formula	system	functional	remark	standard Gibbs energy change at 25 °C [kJ/mol]
aqueous conversion of [Cd(C6H4O2)(H2O)3] (distorted square pyramidal, singlet, ligand bound by 2 phenolic O) to [Cd(C6H5O2)(OH)(H2O)] (seesaw, singlet, ligand bound by 1 phenolic O and 1 phenolic OH, protonated at coordinated phenolic O)	balanced by liquid water; ligand, in any protonation state: catecholate	ωB97M-V/SMD//B3LYP-D4 with no outer waters	not checked against measurements	13.7
aqueous conversion of [Cu(C7H6N2)(OH)(H2O)4]⁺ (octahedral, doublet, ligand bound by 1 ring N, protonated at ring N) to [Cu(C7H6N2)(OH)(H2O)2]⁺ (square planar, doublet, ligand bound by 1 ring N, protonated at ring N)	balanced by liquid water; ligand, in any protonation state: benzimidazole	r²SCAN-D4/SMD//B3LYP-D4 with no outer waters	not checked against measurements	-2.7
aqueous conversion of [Pb(NH3)(OH)(H2O)2]⁺ (distorted seesaw, singlet) to [Pb(NH3)(OH)]⁺ (bent, singlet)	balanced with H2O(l)	LC-ωPBE-D3(BJ)/SMD//B3LYP-D4 with no outer waters	not checked against measurements	4.3
aqueous conversion of [Cu(C6H15NO3)(H2O)]⁺ (roughly tetrahedral, singlet, ligand bound by 2 alcohol OH and 1 amine N, protonated at alcohol O and coordinated alcohol O ×2) to [Cu(C6H15NO3)]⁺ (tetrahedral, singlet, ligand bound by 3 alcohol OH and 1 amine N, protonated at coordinated alcohol O ×3)	balanced by liquid water; ligand, in any protonation state: triethanolamine	PBE0-D3(BJ)/SMD//B3LYP-D4 with no outer waters	not checked against measurements	16.5
aqueous conversion of [Zn(NO2)(H2O)4]⁺ (octahedral, singlet, ligand bound by 2 O) to [Zn(NO2)(H2O)5]⁺ (octahedral, singlet, ligand bound by 1 N)	balanced by liquid water; ligand, in any protonation state: nitrite	ωB97M-V/SMD//B3LYP-D4 with 12 explicit outer waters and a learned potential's vibrations	not checked against measurements; unsure by about 10 kJ/mol	19.0
the aqueous conversion of [Sc(H3SiO4)(H2O)5]²⁺ (octahedral, singlet, ligand bound by 1 O, protonated at O ×3) to [Sc(H3SiO4)(H2O)6]²⁺ (capped trigonal prismatic, singlet, ligand bound by 1 O, protonated at O ×3)	balanced by liquid water; ligand, in any protonation state: silicate	ωB97M-V/SMD//B3LYP-D4 with no outer waters	not checked against measurements	10.6
aqueous conversion of [WO2(C2H4O2)(OH)2(H2O)] (distorted octahedral, singlet, ligand bound by 1 carboxyl O, protonated at carboxyl O) to [WO2(C2H3O2)(OH)(H2O)] (octahedral, singlet, ligand bound by 2 carboxyl O)	balanced by liquid water; ligand, in any protonation state: acetate	PBE0-D3(BJ)/SMD//B3LYP-D4 with no outer waters	not checked against measurements	3.1
aqueous conversion of [Ru(C2H4NO2)(H2O)4]⁺ (octahedral, singlet, ligand bound by 1 amine N and 1 carboxyl O) to [Ru(C2H4NO2)(H2O)5]⁺ (octahedral, singlet, ligand bound by 1 amine N)	balanced by liquid water; ligand, in any protonation state: glycinate	r²SCAN-D4/SMD//B3LYP-D4 with no outer waters	not checked against measurements	36.1
aqueous conversion of [CoF3(H2O)3]⁻ (octahedral, quartet) to [CoF3(H2O)]⁻ (tetrahedral, quartet)	balanced with H2O(l)	ωB97M-V/SMD//B3LYP-D4 with 12 explicit outer waters and a learned potential's vibrations	not checked against measurements; unsure by about 10 kJ/mol	36.0
aqueous conversion of [Cu(H3SiO4)(OH)(H2O)3] (square pyramidal, doublet, ligand bound by 1 O, protonated at O ×3) to [Cu(H3SiO4)(OH)(H2O)2] (square planar, doublet, ligand bound by 1 O, protonated at O ×3)	balanced by liquid water; ligand, in any protonation state: silicate	ωB97M-V/SMD//B3LYP-D4 with no outer waters	not checked against measurements	1.7
the aqueous conversion of [Ni(C3H2O4)(OH)(H2O)3]⁻ (octahedral, triplet, ligand bound by 2 carboxyl O) to [Ni(C3H2O4)(OH)(H2O)4]⁻ (octahedral, triplet, ligand bound by 1 carboxyl O)	balanced by liquid water; ligand, in any protonation state: malonate	ωB97M-V/SMD//B3LYP-D4 with 12 explicit outer waters and a learned potential's vibrations	not checked against measurements; unsure by about 10 kJ/mol	0.0
aqueous conversion of [WOCl(OH)2(H2O)2] (distorted octahedral, doublet) to [WOCl(OH)2(H2O)] (square pyramidal, doublet)	balanced with H2O(l)	ωB97M-V/SMD//B3LYP-D4 with no outer waters	not checked against measurements	8.3